DFT results

mBEEF predicts that Ac2HfN2Se2 in I4/mmm has a strong optical absorption onset E_onset at 10 μm⁻¹ of 2.917 eV, a 589 nm reflectivity of 24.15 %, a refractive index at 589 nm of 2.923, an extinction coefficient at 589 nm of 0.155, a refractive index at 193 nm of 2.725 and an extinction coefficient at 193 nm of 1.902.

r2SCAN predicts that Au2HgSSe3Si in Cm, #8 has a strong optical absorption onset E_onset at 10 μm⁻¹ of 2.132 eV, a 589 nm reflectivity of 32.95 %, a refractive index at 589 nm of 3.642, an extinction coefficient at 589 nm of 0.427, a refractive index at 193 nm of 1.840 and an extinction coefficient at 193 nm of 1.696.

v2-sregTM predicts that wurtzite GaAs in P63mc (+3.6% shear strain between [0001] and [1-100]) has a strong optical absorption onset E_onset at 10 μm⁻¹ of 2.244 eV, a 589 nm reflectivity of 37.39 %, a refractive index at 589 nm of 4.122, an extinction coefficient at 589 nm of 0.313, a refractive index at 193 nm of 1.072 and an extinction coefficient at 193 nm of 2.645. When unstrained GaAs (F-43m) is measured, the refractive index is 3.43 (single crystal).

HSE06 gives magnesium gallium tin nitride (MgGa2SnN4) in Fmm2, #42 a strong optical absorption onset E_onset at 10 μm⁻¹ of 4.044 eV, a 589 nm reflectivity of 15.59 %, a refractive index at 589 nm of 2.305, an extinction coefficient at 589 nm of 0.000, a refractive index at 193 nm of 2.659 and an extinction coefficient at 193 nm of 0.766.

r2SCAN predicts that FNa3S in Pm-3m, #221 has a strong optical absorption onset E_onset at 10 μm⁻¹ of 4.236 eV, a 589 nm reflectivity of 8.937 %, a refractive index at 589 nm of 1.853, an extinction coefficient at 589 nm of 0.000, a refractive index at 193 nm of 2.333 and an extinction coefficient at 193 nm of 0.671.

TPSS predicts that α-strontium aluminate (-1.5% (010) biaxial strain) has a strong optical absorption onset E_onset at 10 μm⁻¹ of 5.960 eV, a 589 nm reflectivity of 7.102 %, a refractive index at 589 nm of 1.727, an extinction coefficient at 589 nm of 0.000, a refractive index at 193 nm of 2.087 and an extinction coefficient at 193 nm of 0.206. Experiment gives unstrained SrAl2O4 (P21) a refractive index of 1.663 (at 589 nm, greatest principal value).

r2SCAN gives zinc mercury sulfide (Zn5HgS6) in P1, #1 (at the lattice parameters of Zn5HgSe6) a strong optical absorption onset E_onset at 10 μm⁻¹ of 3.166 eV, a 589 nm reflectivity of 21.55 %, a refractive index at 589 nm of 2.710, an extinction coefficient at 589 nm of 0.228, a refractive index at 193 nm of 2.598 and an extinction coefficient at 193 nm of 2.067.

HSE06 gives calcium tin fluoride (Ca3SnF2) in Cmcm, #63 (pressure: 1 GPa) a strong optical absorption onset E_onset at 10 μm⁻¹ of 1.883 eV, a 589 nm reflectivity of 49.47 %, a refractive index at 589 nm of 4.898, an extinction coefficient at 589 nm of 1.996, a refractive index at 193 nm of 0.933 and an extinction coefficient at 193 nm of 1.295.

r2SCAN predicts that ordered Mg0.5Zn0.5GaAlO4 in Imm2, #44 (-1% (001) biaxial strain) has a strong optical absorption onset E_onset at 10 μm⁻¹ of 5.422 eV, a 589 nm reflectivity of 8.442 %, a refractive index at 589 nm of 1.819, an extinction coefficient at 589 nm of 0.000, a refractive index at 193 nm of 2.039 and an extinction coefficient at 193 nm of 0.264.

HSE06 predicts that sodium manganese tin sulfide (Na2MnSnS4) in I-4, #82 (at the lattice parameters of Na2MnSnSe4) (remark: doubtful: the result may have an error that comes from the set-up or the analysis) has a strong optical absorption onset E_onset at 10 μm⁻¹ of 2.832 eV.

evGW@r2SCAN gives SnS2 (tin disulfide) in P-6m2, #187 a strong optical absorption onset E_onset at 10 μm⁻¹ of 2.778 eV, a 589 nm reflectivity of 25.28 %, a refractive index at 589 nm of 3.020, a refractive index at 193 nm of 2.970 and an extinction coefficient at 193 nm of 1.660. Experimentally, SnS2 (P-3m1) has a refractive index of 2.85 (at 589 nm, middle principal value).

GW (G0W0 from PBEsol) gives Cs3H2F in Immm a strong optical absorption onset E_onset at 10 μm⁻¹ of 5.343 eV, a 589 nm reflectivity of 5.317 %, a refractive index at 589 nm of 1.599, an extinction coefficient at 589 nm of 0.000, a refractive index at 193 nm of 1.667 and an extinction coefficient at 193 nm of 0.457.

HSE06 predicts that lead tin oxide (PbSnO2) in Pmmn, #59 has a strong optical absorption onset E_onset at 10 μm⁻¹ of 1.008 eV, a 589 nm reflectivity of 21.82 %, a refractive index at 589 nm of 2.477, an extinction coefficient at 589 nm of 0.764, a refractive index at 193 nm of 1.721 and an extinction coefficient at 193 nm of 1.529.

v2-sregTM predicts that ordered PbSnS0.5Te1.5 in P4mm, #99 has a strong optical absorption onset E_onset at 10 μm⁻¹ of 1.102 eV, a 589 nm reflectivity of 60.46 %, a refractive index at 589 nm of 5.188, a refractive index at 193 nm of 1.119 and an extinction coefficient at 193 nm of 1.781.

B3PW91 predicts that Sn2STe in Amm2 has a strong optical absorption onset E_onset at 10 μm⁻¹ of 1.406 eV, a 589 nm reflectivity of 58.18 %, a refractive index at 589 nm of 5.656, an extinction coefficient at 589 nm of 3.129, a refractive index at 193 nm of 1.103 and an extinction coefficient at 193 nm of 2.236.

PBEsol gives potassium lithium titanium selenide (K2Li2TiSe4) in C222, #21 a strong optical absorption onset E_onset at 10 μm⁻¹ of 2.447 eV, a 589 nm reflectivity of 23.06 %, a refractive index at 589 nm of 2.842, an extinction coefficient at 589 nm of 0.122, a refractive index at 193 nm of 1.965 and an extinction coefficient at 193 nm of 1.274.

PBEsol gives LaAlTiO5 in C2/c a strong optical absorption onset E_onset at 10 μm⁻¹ of 4.361 eV, a 589 nm reflectivity of 14.56 %, a refractive index at 589 nm of 2.234, an extinction coefficient at 589 nm of 0.000, a refractive index at 193 nm of 2.326 and an extinction coefficient at 193 nm of 1.134.

PBEsol predicts that anatase TiO2 in I41/amd has a strong optical absorption onset E_onset at 10 μm⁻¹ of 3.065 eV, a refractive index at 589 nm of 2.779, an extinction coefficient at 589 nm of 0.000 and a refractive index at 193 nm of 2.265. In experiments on TiO2 (I41/amd), the refractive index is 2.52 (anatase, powder, pigment).

PBEsol gives Bi2O2Se in Immm (on the lattice of Bi2O2S) a strong optical absorption onset E_onset at 10 μm⁻¹ of 1.801 eV, a 589 nm reflectivity of 42.20 %, a refractive index at 589 nm of 4.538, an extinction coefficient at 589 nm of 0.857, a refractive index at 193 nm of 1.144 and an extinction coefficient at 193 nm of 2.099.

LDA gives Cl3H in P21/m, #11 a strong optical absorption onset E_onset at 10 μm⁻¹ of 2.702 eV, a 589 nm reflectivity of 16.34 %, a refractive index at 589 nm of 2.351, an extinction coefficient at 589 nm of 0.106, a refractive index at 193 nm of 2.429 and an extinction coefficient at 193 nm of 0.406.

LDA gives HgTe (mercury telluride) in P3221, #154 a strong optical absorption onset E_onset at 10 μm⁻¹ of 1.414 eV, a 589 nm reflectivity of 55.79 %, a refractive index at 589 nm of 4.395, an extinction coefficient at 589 nm of 3.264, a refractive index at 193 nm of 1.190 and an extinction coefficient at 193 nm of 1.808. Measurements on HgTe (F-43m) find a refractive index of 3.7.

PBEsol predicts that chalcopyrite zinc tin phosphide in I-42d, #122 (+2% (001) biaxial strain) has a strong optical absorption onset E_onset at 10 μm⁻¹ of 1.751 eV, a 589 nm reflectivity of 42.37 %, a refractive index at 589 nm of 4.219, an extinction coefficient at 589 nm of 1.429, a refractive index at 193 nm of 1.199 and an extinction coefficient at 193 nm of 2.526.

HSE06 predicts that KCN (potassium cyanide) in Cc, #9 (pressure: 1 GPa) has a strong optical absorption onset E_onset at 10 μm⁻¹ of 7.656 eV, a 589 nm reflectivity of 4.315 %, a refractive index at 589 nm of 1.524, an extinction coefficient at 589 nm of 0.000, a refractive index at 193 nm of 1.720 and an extinction coefficient at 193 nm of 0.000. Experiment gives KCN (Fm-3m) at ambient pressure a refractive index of 1.41 (single crystal, at 589 nm, 298 K).

PBEsol predicts that chalcopyrite BCuSe2 in I-42d, #122 (+0.5% (100) biaxial strain) has a strong optical absorption onset E_onset at 10 μm⁻¹ of 2.414 eV, a 589 nm reflectivity of 35.31 %, a refractive index at 589 nm of 3.927, an extinction coefficient at 589 nm of 0.077, a refractive index at 193 nm of 2.566 and an extinction coefficient at 193 nm of 2.126.